Simulation summary

HSE06@PBE predicts that NaS2 (I-42d) has a calculated minimum direct energy gap of 3.076 eV.